DFT results

formula & space group & system & functional & remark & calculated Eg [eV] \\
\hline
C5H10N2NiO8 & P-1 & under an applied pressure of 4 GPa & HSE06 & - & 4.24 \\
MnZnCu2Te4 & P-42m & - & HSE06 & not the ground state & 0.00 \\
Pb2SnTi3O9 & P4/mmm & under an applied pressure of 2 GPa & HSE06 & - & 2.31 \\
MoNbS4 & Pmma & - & HISS & - & 0.00 \\
CrMoAs2 & Pmc2_1 & under an applied pressure of 4 GPa & PBEsol+DMFT & - & 0.00 \\
Fe2Co2Cu5Au3 & Cm & ε_biax = -1.5% in the (001) plane & optB88-vdW & - & 0.00 \\
Cu2SiTe4 & I-42m & - & HSE06 & - & 0.00 \\
PbZn3SSe3 & Pmm2 & +1% uniaxial strain along [010] & MN12-SX & - & 1.36 \\